{"formula": "half-Heusler HfPtGe", "sg": "F-43m", "xc": "GGA-PBEsol", "static dielectric constant": 20.2}
{"formula": "Mg2O6SiTi", "sg": "No. 146", "xc": "GGA-PBEsol", "static dielectric constant": 13.8}
{"formula": "AlInN4Sc2", "sg": "No. 160", "xc": "GGA-PBEsol", "static dielectric constant": 38.0}
{"formula": "BInN2", "sg": "No. 122", "xc": "GGA-PBEsol", "static dielectric constant": 14.3}
{"formula": "Li8OSe3", "sg": "No. 221", "xc": "GGA-PBEsol", "static dielectric constant": 15.8}
{"formula": "BaF8Sr3", "sg": "No. 221", "xc": "GGA-PBEsol", "static dielectric constant": 7.5}
{"formula": "ScInN2", "sg": "P4/mmm", "case": "-3% biaxial strain in the (001) plane", "xc": "GGA-PBEsol", "remark": "doubtful", "static dielectric constant": 84.6}
{"formula": "Li8O3Se", "sg": "No. 221", "xc": "GGA-PBE", "static dielectric constant": 14.6}
{"formula": "zincblende cadmium telluride", "measured": "static permittivity = 10.4 (zincblende, 300 K)", "xc": "GGA-PBE", "remark": "doubtful", "static dielectric constant": 13.3}
{"formula": "S3SeSr4", "sg": "No. 221", "xc": "GGA-PBEsol", "static dielectric constant": 11.8}
{"formula": "alpha-lithium gallate", "measured": "LiGaO2 (Pna21): static permittivity = 8.5 (for longitudinal-wave transducer element)", "xc": "GGA-PBEsol", "static dielectric constant": 15.9}
{"formula": "O4SiSn", "sg": "No. 109", "xc": "GGA-PBEsol", "static dielectric constant": 47.0}
{"formula": "HfPtSi", "sg": "No. 216", "xc": "GGA-PBEsol", "static dielectric constant": 19.1}
{"formula": "AlAsGa2P2", "sg": "No. 119", "xc": "GGA-PBEsol", "static dielectric constant": 12.8}
{"formula": "Al4As3Sb", "sg": "No. 121", "xc": "GGA-PBEsol", "remark": "doubtful", "static dielectric constant": 12.2}
{"formula": "YGaN2", "sg": "P3m1", "xc": "GGA-PBEsol", "remark": "doubtful", "static dielectric constant": 14.3}